Computed values

1. PdSe2, (11-20) slab, ~8 Å thick, outermost Pd replaced by Mo: HISS calculated band gap Eg 0.00 eV
2. ZnAl3 in No. 12, (010) facet, d_slab = 8.4 Å: HSE06 work function 3.81 eV
3. Hg5ZnS6 in No. 156, neutral S monovacancy (site 6 of 6), supercell of 36 atoms: r2SCAN average outward displacement of the defect's nearest neighbors -0.153 Å, greatest distance moved by any host atom 1.158 Å
4. spinel FeV2O4, Al on the Fe site, 1/4 substitution: HSE06 total magnetic moment per cell 5 Bohr magnetons, largest atomic spin magnetic moment 3.566 Bohr magnetons
5. Cr2GaC MAX phase in No. 194, Cu on the Cr site, 1/16 substitution: PBEsol (remark: doubtful) density of states within about 0.4 eV of the Fermi energy 0.789 states/eV per atom, DOS spin polarization near EF 6.72 %, total magnetic moment per cell 2.329 Bohr magnetons, largest atomic spin magnetic moment 0.621 Bohr magnetons
6. GaAl2As3 in Cmc21, (110) surface, 12.0 Å film: r2SCAN CBM depth below vacuum 3.74 eV
7. Hf2CN in No. 141, O on the N site, 1/8 substitution: PBEsol ΔE_sub -1.40 eV
8. SrSnH6 in R-3: r2SCAN median photon energy hν for optical transitions 6.227 eV
9. Sn5BiSe6 in No. 12, (010) facet, d_slab = 12.4 Å: PBEsol density of states within about 0.2 eV of the Fermi energy 0.315 states/eV per atom
10. CuAl2-type Ta2Ni, Pd on the Ni site, 1/8 substitution: SevenNet-l3i5 (machine-learned potential) ΔE_sub 0.53 eV
11. Sc3CoCu2 in No. 65: r2SCAN (remark: doubtful: it includes the strain energy of another functional's geometry) formation energy per atom -0.28 eV atom⁻¹
12. Hf3MoRu2 in P4/mmm: r2SCAN lattice parameter along the a axis 3.239 Å, lattice parameter c 9.882 Å, density 13.36 g/cm^3, mean nearest-neighbor separation 2.812 Å, minimum distance between any two atoms 2.794 Å
13. Zn3SSeTe in No. 6: r2SCAN lattice parameter along the a axis 7.002 Å, unit cell dimension b 4.057 Å, lattice parameter c 9.906 Å
14. Mn3Fe9Co2Ni in No. 8: MACE-MPA-0 (machine-learned potential) formation energy per atom 0.09 eV atom⁻¹
15. L10 CoPt in P4/mmm, Mn substituting for Co, 12.5% Mn: PBEsol density of states within about 0.4 eV of the Fermi energy 1.171 states/eV per atom, DOS spin polarization near EF -45.44 %, total magnetic moment per cell 19.38 Bohr magnetons, largest atomic spin magnetic moment 3.420 Bohr magnetons
16. BaRuP in No. 129, (101) facet, d_slab = 14.9 Å: optB88-vdW (remark: doubtful: it includes the strain energy of another functional's geometry) surface energy per unit area 0.98 J m-2
17. MnPd14Ag in No. 123, neutral Pd monovacancy (site 3 of 5), supercell of 32 atoms: PBEsol density of states within about 0.4 eV of the Fermi energy 1.388 states/eV per atom, DOS spin polarization near EF 5.48 %, total magnetic moment per cell 10.16 Bohr magnetons, largest atomic spin magnetic moment 3.980 Bohr magnetons
18. Y7Ni2TeSe in No. 44: AM05 (remark: doubtful: it includes the strain energy of another functional's geometry) formation energy referenced to the Imm2 phases of Y7Ni2Te2 and Y7Ni2Se2 0.960 meV/atom
19. β-MoB2 in No. 166, Mn on the Mo site, 1/8 substitution: HSE06 density of states within about 0.4 eV of the Fermi energy 0.229 states/eV per atom
20. Ag3SbS2Se2 in No. 5, O on the S site, 1/8 substitution: HISS+SOC calculated HOMO-LUMO gap 1.360 eV
21. Y2Ni3B6 in Cmmm, (010) surface, 12.9 Å film: LDA density of states within about 0.2 eV of the Fermi energy 0.507 states/eV per atom
22. BeZn3S4 in No. 215, Al on the Zn site, 1/12 substitution: HSE06 calculated largest Eg near the Fermi energy 3.927 eV, calculated HOMO-LUMO gap 0.000 eV
23. GeTe in No. 83, (110) facet, d_slab = 13.8 Å: PBEsol work function 4.40 eV; vs measured: GeTe (R3m): work function 4.8 eV (2e+20 carriers per cm³, p-type, from Al-Al2O3-GeTe junction, tunnelling)
24. Cs4Rb4TeSe3 in No. 107: PBEsol conduction-band effective mass 0.32 m_e
25. Ce2O2S in No. 164, (11-20) facet, d_slab = 3.9 Å: PBEsol work function 2.17 eV
26. RhNiCuZn in No. 216, (110) facet, d_slab = 10.2 Å: PBEsol (remark: doubtful: the cells may be in different spin or electronic states, so their differences needn't come from the stated change) surface energy per unit area 1.97 J m-2
27. TaNi2Al5 in No. 139, (100) facet, d_slab = 3.9 Å: HSE06 density of states within about 0.2 eV of the Fermi energy 0.287 states/eV per atom
28. ScTi2PtN in I4/mcm, (100) surface, 8.5 Å film: HSE06 (remark: doubtful: it includes the strain energy of another functional's geometry) surface energy per unit area 2.14 J m-2
29. Mg2SiO4 in No. 36, Co on the Mg site (6-fold site), 12.5% Co substitution: r2SCAN calculated largest Eg near the Fermi energy 1.598 eV, calculated HOMO-LUMO gap 1.598 eV; vs measured: undoped Mg2SiO4 (forsterite, Pnma): band gap 7.8 eV
30. ScZrRuIr in No. 216, (110) facet, d_slab = 9.1 Å: PBEsol (remark: doubtful) density of states within about 0.2 eV of the Fermi energy 0.690 states/eV per atom
31. Ti3Ta2NbRu6 in No. 139, neutral Nb-on-Ta antisite defect, supercell of 24 atoms: r2SCAN-L density of states within about 0.4 eV of the Fermi energy 1.122 states/eV per atom
32. Hf2ZrS4Se2 in No. 5, 2D sheet, 1 ML: rVV10 directionally averaged hole effective mass (harmonic mean) 0.253 m_e